First-principles data

[OFR2] PbFe2Ba3O9 in P-3m1: density of states within about 0.4 eV of the Fermi level = 0.184 states/eV per atom, spin polarisation near the Fermi level = 9.18 %, largest spin moment on one atom = 3.159 μB
[optB88-vdW] AlZr3C2 MAX phase: density of states within about 0.4 eV of the Fermi level = 0.324 states/eV per atom
[optPBE-vdW] Ti2W2AlC3 in P-6m2, Cd substituting for Al (next to 6 Al and 6 W), 25% Cd: density of states within about 0.4 eV of the Fermi level = 0.478 states/eV per atom
[HSE06] ordered Ba0.5Sr0.25Ca0.25 in P4mm, neutral Ba-on-Ca antisite, 32 atoms per supercell: density of states within about 0.4 eV of the Fermi level = 1.123 states/eV per atom
[r2SCAN] cubic Laves phase Co2Ti, Cu-on-Ti substitution, site fraction 1/8: density of states within about 0.4 eV of the Fermi level = 1.317 states/eV per atom
[LDA] L12 Cu3Au, Zn-on-Au substitution, site fraction 1/8: density of states within about 0.4 eV of the Fermi level = 0.297 states/eV per atom
[HSE06] Ga4NP2Sb in Pmm2, neutral Ga vacancy (next to 4 P), 32 atoms per supercell: density of states within about 0.4 eV of the Fermi level = 0.112 states/eV per atom
[PBEsol] AgPd4 in C2/m (remark: doubtful: it relaxed to a cell whose proportions differ from the given one's by over 8%): density of states within about 0.4 eV of the Fermi level = 1.424 states/eV per atom
[LDA] Cu3Ag4Pt in Pmmm: density of states within about 0.4 eV of the Fermi level = 0.291 states/eV per atom
[r2SCAN+SOC] Cu3Ta4 in P6/mmm: density of states within about 0.4 eV of the Fermi level = 0.777 states/eV per atom
[MS-PBEl] GaMn4Hf in F-43m, Ge-on-Ga substitution, site fraction 1/4 (remark: doubtful: the result may owe much to the strain of another method's geometry): density of states within about 0.4 eV of the Fermi level = 1.171 states/eV per atom, spin polarisation near the Fermi level = -1.91 %, net spin moment of the cell = 30.97 μB, largest spin moment on one atom = 2.192 μB
[PBEsol] Ga7Pt2Sc in Fmmm, Si-on-Ga substitution (12-fold site), site fraction 1/21: density of states within about 0.4 eV of the Fermi level = 0.280 states/eV per atom
[HSE06+D3(BJ)] Sn3TaS7Se in P3m1, neutral S vacancy (site 5 of 7), 36 atoms per supercell: density of states within about 0.4 eV of the Fermi level = 0.089 states/eV per atom
[HSEsol] SnAg2La5 in I4/mcm: density of states within about 0.4 eV of the Fermi level = 0.977 states/eV per atom
[HSE06+D3(BJ)] 2H-tantalum diselenide, C-on-Se substitution, site fraction 1/16 (remark: doubtful: the cells may differ in a second way, such as a distortion that only some of them made, so their differences needn't come from the stated change): density of states within about 0.4 eV of the Fermi level = 0.349 states/eV per atom
[LDA] Al10Ag5Cd in Imm2, pair in the middle configuration (remark: doubtful): density of states within about 0.4 eV of the Fermi level = 0.368 states/eV per atom
[mBEEF] SnIrLa in P31m, In-on-Sn substitution, site fraction 1/9: density of states within about 0.4 eV of the Fermi level = 0.588 states/eV per atom
[BEEF-vdW] Ru2Te3 in R-3: density of states within about 0.4 eV of the Fermi level = 0.815 states/eV per atom
[r2SCAN+rVV10] 6H-FeBaO3 in P6_3/mmc, neutral Fe vacancy (site 1 of 2), 30 atoms per supercell: density of states within about 0.4 eV of the Fermi level = 0.361 states/eV per atom, spin polarisation near the Fermi level = 25.19 %, net spin moment of the cell = 16.16 μB, largest spin moment on one atom = 3.679 μB
[r2SCAN] In2Zn2Mg2Sr in R-3m, neutral Sr vacancy, 49 atoms per supercell: density of states within about 0.4 eV of the Fermi level = 0.287 states/eV per atom
[r2SCAN] Rh2HgPdO6 in Cmmm: density of states within about 0.4 eV of the Fermi level = 0.626 states/eV per atom
[r2SCAN] NiFeSe4 in C2/m: density of states within about 0.4 eV of the Fermi level = 0.526 states/eV per atom, spin polarisation near the Fermi level = -38.87 %, largest spin moment on one atom = 1.905 μB
[PBEsol+SOC] Al7Cr in Fm-3m, neutral interstitial N, 32 atoms per supercell: density of states within about 0.4 eV of the Fermi level = 0.480 states/eV per atom, largest spin moment on one atom = 2.648 μB, largest orbital moment on one atom, in size = 0.012 μB
[r2SCAN+SOC] IrNb3 in Pm-3n, Sb-on-Ir substitution, site fraction 1/8: density of states within about 0.4 eV of the Fermi level = 0.728 states/eV per atom
[HSE06] RuTi2HfO8 in Pmmm (remark: not the ground state): density of states within about 0.4 eV of the Fermi level = 0.001 states/eV per atom, largest spin moment on one atom = 1.313 μB
[PBEsol] PdCu3Au in Cm: density of states within about 0.4 eV of the Fermi level = 0.337 states/eV per atom, energy of mixing from PdCu4 and PdAu4 in the I4/m structure = -12.26 meV/atom
[HSE06] Au2Ta3 in I4/mmm, neutral Ta vacancy (next to 2 Au and 12 Ta), 25 atoms per supercell: density of states within about 0.4 eV of the Fermi level = 0.452 states/eV per atom
[rev-vdW-DF2] AlGaIn4Sb6 in C2, Sn-on-In substitution (site 1 of 4), 12.5% Sn substitution: density of states within about 0.4 eV of the Fermi level = 0.416 states/eV per atom
[PBEsol] Ni5Pt3Ge5Si3 in Cm, neutral Ge vacancy (site 2 of 4), 32 atoms per supercell (remark: doubtful: the average over energy may be far from the value at the Fermi level itself, and can even change the other way): density of states within about 0.4 eV of the Fermi level = 0.332 states/eV per atom
[PBEsol] GaPdPtFe2Si in P4mm: density of states within about 0.4 eV of the Fermi level = 0.654 states/eV per atom, spin polarisation near the Fermi level = -63.65 %, largest spin moment on one atom = 2.167 μB
[PBEsol] V5Cr in Cmmm: density of states within about 0.4 eV of the Fermi level = 1.405 states/eV per atom
[r2SCAN+D4] ThSiSe in I4/mmm, neutral Se vacancy, 30 atoms per supercell: density of states within about 0.4 eV of the Fermi level = 0.264 states/eV per atom